DFT results

crystal	symmetry	experiment	theory	result
Au2ScO4	C2/c	-	r2SCAN	mean Bader charge (Au) 0.96 e; mean Bader charge (Sc) 2.16 e; mean Bader charge (O) -1.02 e
Ti4GeSbN2	P-6m2	-	r2SCAN	nearest neighbours (Ti–N) 2.11 Å; nearest neighbours (Ti–Ge) 2.72 Å; nearest neighbours (Ti–Sb) 2.85 Å
orthorhombic NdBO3	Pnma	-	r2SCAN	electron density of states mass 3.5 m_e; effective density of conduction states at 300 K 1.6e+20 per cm³; distance to the next conduction band 0.04 eV; hole mass 1.3 m_e; hole density of states mass 3.5 m_e; effective density of valence states at 300 K 1.6e+20 per cm³
tetragonal TiFeAl5	P4/mmm	-	r2SCAN	plasma frequency 3.33 eV; rms Fermi velocity 3.99 ×10⁵ m/s; resistivity times mean free path 18.8 ×10⁻¹⁶ Ω m²; lowest plasma frequency 3.11 eV; highest plasma frequency 3.43 eV; resistivity times mean free path along best axis 17.5 ×10⁻¹⁶ Ω m²
triclinic B4C	P1	B4C (R-3m): band gap 2.09 eV (boron carbide, exact stoichiometry not stated; later revised value)	HSE06	theoretical band gap 0.0 eV
rhombohedral Ag2Zn3	R-3m	-	r2SCAN	width of hyperbolic range 0.00 eV; mean interband ε2 from 800 to 2500 nm 43
Cs8AmO6	R-3	-	r²SCAN+rVV10	formation energy -1.6 eV per atom
BaSrCuGe2Si	Fmmm	-	r2SCAN	formation energy -0.6 eV per atom
hexagonal Sc2Si	P-62m	-	r2SCAN	mean Bader charge (Sc) 1.31 e; mean Bader charge (Si) -2.61 e
tetragonal Ca2PdCu3Sn4	P-4m2	-	r2SCAN	quadrupole coupling size (Pd) 23.2 MHz; highest NQR line (Pd) 6.95 MHz
monoclinic Gd2WO6	P2/c	-	r²SCAN shifted to the HSE06 gap	refractive index at long wavelengths 2.13; electronic permittivity 4.53; refractive index at 589 nm 2.18; birefringence at long wavelengths 0.084; birefringence at 589 nm 0.097; Abbe number 31
hexagonal Au2Zn	P63/mmc	-	r2SCAN	states at the Fermi level 0.27 per eV per atom
rhombohedral Ta2V3Ge	R-3m	-	r2SCAN	electrons per atom (filled shells, Ta 5d) 4.0; band centre from the Fermi level (filled shells, Ta 5d) -1.76 eV; electrons per atom (filled shells, V 3d) 4.0; band centre from the Fermi level (filled shells, V 3d) -1.46 eV; electrons per atom (filled shells, Ge 4s) 1.3; band centre from the Fermi level (filled shells, Ge 4s) -9.67 eV
tetragonal Ti2Fe2Ir2InGa	P-4m2	-	r2SCAN	states at Fermi level with spin-orbit coupling 0.36 per eV per atom
orthorhombic La5FeAu2	Pbam	-	r2SCAN	electrons per atom (filled shells, La 5d) 2.3; band centre from the Fermi level (filled shells, La 5d) -1.49 eV; electrons per atom (filled shells, La 4f) 0.2; band centre from the Fermi level (filled shells, La 4f) -1.39 eV; electrons per atom (filled shells, Fe 3d) 6.9; band centre from the Fermi level (filled shells, Fe 3d) -1.53 eV
orthorhombic Ba4AuZn3	Pmm2	-	r2SCAN	interband ε2 (3 eV) 4.3; interband ε2 (5 eV) 3.9